InGaZnO$_{4}$ quenched into the amorphous state at 270 K ps⁻¹, Zn atom (bonded to 4 O; 2.36 Å from the defect) at interstitial H (charge +1; as a hydroxyl; nearest metals Zn at 2.4 Å, Zn at 2.5 Å, Zn at 2.6 Å, Ga at 2.6 Å and In at 2.6 Å)
functional: HSE06 on r2SCAN geometries
remark: such values missed their lab check; a learned potential made the glass
quadrupole coupling C_Q of ⁶⁷Zn: -29.1 MHz

amorphous mixed oxide of indium, gallium and zinc in the atomic proportions 1:1:4, Zn atom (bonded to 3 O and 2 H; to 4 O without the defect; 1.76 Å from the defect) at an O vacancy holding two H (charge 0; as two H on metals; the missing O was bonded to 4 Zn; nearest metals Zn at 1.9 Å, Zn at 2.0 Å, Zn at 2.1 Å, Zn at 2.1 Å and Zn at 3.7 Å)
functional: HSE06 on r2SCAN geometries
remark: such values missed their lab check; a learned potential made the glass; includes a lasting rearrangement of the glass
quadrupole coupling C_Q of ⁶⁷Zn: 10.9 MHz